Simulation summary

According to PBE0-D3(BJ)//ωB97X-D3(BJ), the gas-phase dissociation GeCl3(NHMe) → GeCl3 + NHMe (remark: not checked against measurements) has a bond dissociation energy at 0 K of 3.15 eV.